First-principles data

Formula & Symmetry & Case & Theory & Remark & Result & experiment \\
\hline
tetragonal ScV4Ru5 & P4/mmm & (110) surface, 8.5 Å thick & PBEsol & - & average DOS within approximately ±0.2 eV of the Fermi level 0.891 states/eV per atom & - \\
Y2Rh2Au & P4/mbm & - & OFR2 & - & average DOS within approximately ±0.2 eV of the Fermi level 0.569 states/eV per atom & - \\
tetragonal NbRhAu & I4mm & (110) surface, 11.9 Å thick & r2SCAN+SOC & - & average DOS within approximately ±0.2 eV of the Fermi level 0.593 states/eV per atom & - \\
orthorhombic Mn3Pt2Ni5 & Pmmm & (110) surface, 4.2 Å thick & PBEsol & - & average DOS within approximately ±0.2 eV of the Fermi level 1.276 states/eV per atom; spin polarisation in the vicinity of the Fermi level -15.50 %; maximum site-projected spin moment 3.601 μB & - \\
tetragonal ScZrRuAg & P4mm & (110) surface, 4.5 Å thick & r2SCAN & - & average DOS within approximately ±0.2 eV of the Fermi level 0.680 states/eV per atom & - \\
Sc2Ag2Al & Cmmm & - & PBEsol & - & average DOS within approximately ±0.2 eV of the Fermi level 0.869 states/eV per atom & - \\
PtAl2 & - & (311) slab, thickness ~7 Å, Ni replacing the outermost Al atoms & HISS & - & average DOS within approximately ±0.2 eV of the Fermi level 0.271 states/eV per atom & - \\
monoclinic AgBrCl & P2_1/m & two-dimensional (2D) nanosheet, 2L & rVV10 & - & average DOS within approximately ±0.2 eV of the Fermi level 0.703 states/eV per atom & - \\
La2Ru2Ga2C & C2/m & (100) surface, 12.9 Å film & PBEsol & - & average DOS within approximately ±0.2 eV of the Fermi level 0.636 states/eV per atom & - \\
hexagonal CrPdP & P-62m & (10-10) surface, 5.5 Å thick & rev-vdW-DF2+SOC & - & average DOS within approximately ±0.2 eV of the Fermi level 0.521 states/eV per atom; maximum site-projected spin moment 3.393 μB; magnitude of the largest atomic orbital magnetic moment 0.020 μB & - \\
tetragonal HfPt2Au & P4/mmm & (110) surface, 12.2 Å thick & LDA & - & average DOS within approximately ±0.2 eV of the Fermi level 0.357 states/eV per atom & - \\
trigonal Ni3Cu2Al & P-3m1 & (0001) surface, 6.2 Å thick & r2SCAN & doubtful & average DOS within approximately ±0.2 eV of the Fermi level 1.047 states/eV per atom & - \\
hexagonal ThPtAl & P-62m & (10-10) surface, 12.5 Å thick & r2SCAN+SOC & - & average DOS within approximately ±0.2 eV of the Fermi level 0.605 states/eV per atom & - \\
orthorhombic CaPd2Sn & Pna2_1 & (100) surface, 7.5 Å thick & LDA & - & average DOS within approximately ±0.2 eV of the Fermi level 0.532 states/eV per atom & - \\
LaIrGa3 & I4mm & (100) surface, 8.6 Å film & r2SCAN & doubtful & average DOS within approximately ±0.2 eV of the Fermi level 0.498 states/eV per atom & - \\
hexagonal Fe3Si & P6_3/mmc & - & PBEsol & - & average DOS within approximately ±0.2 eV of the Fermi level 1.154 states/eV per atom; spin polarisation in the vicinity of the Fermi level -1.64 %; maximum site-projected spin moment 1.534 μB; orbital moment of the most magnetic element 0.045 μB & Fe3Si (DO3, Fm-3m): ordered moment = 2.2 μB (for Fe, Fe [B] site, 8 Fe neighbours) \\
tetragonal Ta5W & P4/mmm & (110) surface, 9.2 Å thick & r2SCAN & doubtful & average DOS within approximately ±0.2 eV of the Fermi level 0.917 states/eV per atom & - \\
cubic MgScCu2 & Fm-3m & - & TM & - & average DOS within approximately ±0.2 eV of the Fermi level 0.658 states/eV per atom; mean Fermi velocity ⟨vF⟩ 5.094 10⁵ m/s & - \\
Ti2FeIn & - & (110) film, about 8 Å thick (on the ordered crystal's own axes), with Ga for the outermost In & SCAN+rVV10 & - & average DOS within approximately ±0.2 eV of the Fermi level 0.918 states/eV per atom & - \\
monoclinic Zr4BTe4 & C2/m & - & HSE06 & - & average DOS within approximately ±0.2 eV of the Fermi level 0.245 states/eV per atom & - \\
L12 Pt3Sn & Pm-3m & (311) surface, 7.2 Å film & vdW-DF2 & - & average DOS within approximately ±0.2 eV of the Fermi level 0.721 states/eV per atom & - \\
NbMo4 & I4/m & (100) surface, 10.6 Å film & HSE06 & - & average DOS within approximately ±0.2 eV of the Fermi level 0.703 states/eV per atom & - \\
Sc2Se & P63/mmc & (10-11) surface, 8.9 Å film & HSE12s & - & average DOS within approximately ±0.2 eV of the Fermi level 0.739 states/eV per atom & - \\
trigonal RuRhCoAl & P3m1 & (11-20) surface, 6.8 Å thick & LDA & - & average DOS within approximately ±0.2 eV of the Fermi level 1.344 states/eV per atom; spin polarisation in the vicinity of the Fermi level -22.01 %; maximum site-projected spin moment 1.779 μB & - \\